Crystal	Space group	Functional	V/N [Å3/atom]
YTeI	P4/nmm	PBEsol	30.4